{"formula": "single N atom inserted into amorphous W4N", "case": "cell average, transition state limiting the easiest long-range path", "xc": "r2SCAN", "remark": "a learned potential made the glass", "d_min(N–host) [Å]": 1.95, "number of host atoms coordinating N": 4}
{"formula": "Br-doped In2O3 (Ia-3, 9.5×10²⁰ cm⁻³, 2.08% of O sites substituted)", "case": "non-SOC calculation, ordered array of neutral impurities, host at its undoped r2SCAN lattice constants", "xc": "r2SCAN", "remark": "the same calculation in HSE06 missed its lab check", "EF − EV [eV]": 2.863, "optical band gap widening [eV]": 1.230, "electron optical effective mass [m0]": 0.391, "bare plasma frequency ωp [eV]": 1.83}